Calculated properties

Compound & Symmetry & Theory & Formation energy [eV per atom] \\
\hline
FeGe2 & Fm-3m & DFT-r2SCAN & 0.21 \\
Re3HSe4 & Cmcm & r2SCAN+rVV10 & -0.39 \\
RbNdTa2O6 & P-62c & DFT-r2SCAN & -2.80 \\
KFe3O5 & R3 & r2SCAN+U & -1.63 \\